Computed values

| formula | case | theory | remark | defect level (0/-1) measured from the valence band edge of monoclinic HfO2 [eV] |
|---|---|---|---|---|
| O vacancy with 2 neighbouring Y substituted for 2 Hf, in the near-interface region of the monoclinic HfO2(001)/amorphous SiO2 stack | 0.2 Å into the monoclinic HfO2 from interface 1 | HISS | one site in one model; one charge is only metastable; the defect moves or rebonds away from this site; the same calculation in HSE06 missed its lab check | 7.96 |